We ran DFT (PBEsol) on polar orthorhombic (Pca21) HfO2 with Al on 6.25% of the cation sites and compensating vacancies on 1.56% of the O sites ((001) film at -2% biaxial strain, one quasi-random Hf30Al2O63 cell) (remark: not checked against measurements) and found that its unit-cell edge length a is 5.114 Å, its lattice constant b is 4.898 Å and its lattice constant c is 5.095 Å.
We ran r2SCAN meta-GGA on gadolinium-doped HfO2, monoclinic P21/c polymorph, 6.25% cation-site substitution, 1.56% of O sites vacant as compensation (clamped to the polar phase's (111) plane at +3% biaxial strain, in its own lowest orientation, one quasi-random Hf30Gd2O63 cell) (remark: not checked against measurements) and found that its shortest edge length of the pseudo-cubic unit cell is 5.012 Å, its pseudocubic lattice parameter bpc, with apc ≤ bpc ≤ cpc is 5.176 Å and its longest pseudocubic lattice constant is 5.337 Å.
We ran r2SCAN+rVV10 on a Se vacancy near the interface of amorphous HfO2 on monolayer WSe2 (1.6 Å into the monolayer WSe2 from interface 1) (remark: one site in one model; the same calculation in HSE06 missed its lab check) and found that its defect level (0/-1) above the valence band edge of monolayer WSe2 is 0.98 eV.
When F_i in an m-HfO2(010) stack between TiN(001) electrodes with 3.7 O/nm² in excess (2.6 Å from the electrode's outer plane at interface 1, 9.4×10¹³ per cm²) is calculated with DFT (PBEsol) (remark: one site in one model; includes a wider rearrangement of the stack; not checked against measurements), the E_f(EF,electrode) relative to molecular F2 is -3.01 eV.
When Si on Hf's site next to interstitial O in monoclinic HfO2 (P21/c) (charge -1, spin 1/2, about C1 symmetry, nucleus: Si with 4 O at 1.63 to 1.66 Å, part of the defect, 3.09 Å from the atom with the most spin) is calculated with HSE06 hybrid DFT (remark: this charge is never the stable one; the isotropic part lacks core polarization), the isotropic HFCC of ²⁹Si is 6.90 MHz and the ²⁹Si dipolar hyperfine coupling T (A∥ = a_iso + 2T) is -2.33 MHz.
When an O atom (bonded to 2 In, 1 Ga and 1 Zn; to 2 In and 1 Zn without the defect; 2.56 Å from the defect) at an O vacancy holding one H (charge -1; as H on metal; the missing O was bonded to 2 In and 1 Ga; nearest metals Ga at 1.7 Å, In at 2.1 Å, Zn at 2.7 Å, In at 3.4 Å and Zn at 3.5 Å) in In-Ga-Zn oxide (amorphous, 4:2:3 metal atomic ratio) is calculated with r2SCAN meta-GGA (remark: not checked against measurements; a learned potential made the glass; it may ionize in a larger cell; metals trap two of the electrons, and in HSE06 such forms are almost never as stable as charge +1; includes a lasting rearrangement of the glass; without the cell's charged background, about 0.2 eV higher per unit of positive charge; with the core hole its sign may differ), the O 1s BE shift (initial state only) vs. mean O BE of the defect-free film is 0.05 eV and the initial-state O 1s core-level binding energy shift relative to the same atom in the defect-free structure is 0.19 eV.
We ran LAK + Boltzmann transport with a constant mean free path on Y2Ni2In (Cmmm) (r2SCAN structure, axes c < a < b) (remark: the same calculation in r2SCAN missed its lab check; a component's sign depends on the scattering that is assumed; so anisotropic that a polycrystal's value can lie far from the mean) and found that its 295 K ordinary Hall coeff. (low field, B along a, − for electrons, + for holes) is -3.27 ×10⁻¹⁰ m³/C, its ordinary low-field Hall coefficient RH for B ∥ b at 295 K (negative for electrons) is -0.114 ×10⁻¹⁰ m³/C, its weak-field ordinary Hall constant at 295 K for a c-axis field (positive if hole-like) is 0.691 ×10⁻¹⁰ m³/C and its ordinary RH at 295 K (low-field limit, directional average, negative if electron-like) is -0.898 ×10⁻¹⁰ m³/C.
We ran r2SCAN meta-GGA on a Zn atom (bonded to 4 O; 2.74 Å from the defect) at interstitial H (charge -1; as a hydroxyl; nearest metals Zn at 2.4 Å, Zn at 2.4 Å, Zn at 2.6 Å, Zn at 2.7 Å and In at 2.7 Å) in In-Ga-Zn oxide (amorphous, 1:3:6 metal atomic ratio) (remark: not checked against measurements; a learned potential made the glass; it may ionize in a larger cell; metals trap two of the electrons, and in HSE06 such forms are almost never as stable as charge +1; without the cell's charged background, about 0.2 eV higher per unit of positive charge; with the core hole its sign may differ) and found that its Zn 1s BE shift (initial state only) vs. mean Zn BE of the defect-free film is -0.04 eV and its initial-state Zn 1s core-level binding energy shift relative to the same atom in the defect-free structure is -0.10 eV.